Simulation summary

According to r2SCAN, a Ga dangling bond (backed by three As) with added OH near the interface of HfO2 on GaAs(110) (depth 0.9 Å in GaAs, interface 2 = lower (110) GaAs face meeting HfO2) (remark: one site in one model; the site was built around H, so may be tight; a lower structure may be missing; the passivant also bonds to other atoms; not checked against measurements) has a passivation reaction energy (negative = exothermic) with O2 and H2 molecules as reservoirs, E_F at mid-gap of GaAs of -3.71 eV and a passivation energy E_pass (H2O in, 1/2 H2 out, negative = exothermic) at midgap Fermi level of GaAs of -1.23 eV.
According to r2SCAN, a Ge dangling bond (backed by three O) with added OH near the interface of nitrided GeO2 on Ge(001) (5.1 Å from interface 1 on the amorphous GeO2 side) (remark: one site in one model; the defect moves or rebonds away from this site; the site was built around H, so may be tight; a lower structure may be missing; not checked against measurements) has a passivation energy relative to molecular O2 and H2, E_F at Ge mid-gap, negative when exothermic of -4.06 eV and an E(products) − E(reactants) for passivation by H2O yielding 1/2 H2, with ε_F at germanium midgap of -1.57 eV.
According to r2SCAN, a regular Si-Si bond with added OH near the interface of Si4O5N2 on Si(001) (1.0 Å into the Si from interface 1) (remark: one site in one model; a lower structure may be missing; not checked against measurements) has a passivation energy relative to molecular O2 and H2, E_F at Si mid-gap, negative when exothermic of -3.47 eV and an E(products) − E(reactants) for passivation by H2O yielding 1/2 H2, with ε_F at silicon midgap of -0.99 eV.
At the HSE06 level, a Si dangling bond (backed by three Si) with added OH near the interface of Si2N2O on Si(001) (1.0 Å into the Si from interface 2) (remark: one site in one model; the site was built around H, so may be tight; a lower structure may be missing; its depth differs with its charge; not checked against measurements) shows a passivation energy relative to molecular O2 and H2, E_F at Si mid-gap, negative when exothermic of -3.83 eV and an E(products) − E(reactants) for passivation by H2O yielding 1/2 H2, with ε_F at silicon midgap of -1.22 eV.
At the r2SCAN level, an As dangling bond (backed by two Ga and one Al) with added OH near the interface of Al2O3 on As-terminated GaAs(001) (1.0 Å from interface 2 on the GaAs side, bottom As-terminated GaAs(001) surface in contact with Al2O3) (remark: one site in one model; the site was built around H, so may be tight; a lower structure may be missing; the passivant also bonds to other atoms; not checked against measurements) shows a passivation reaction energy (negative = exothermic) with O2 and H2 molecules as reservoirs, E_F at mid-gap of GaAs of -2.83 eV and a passivation energy E_pass (H2O in, 1/2 H2 out, negative = exothermic) at midgap Fermi level of GaAs of -0.34 eV.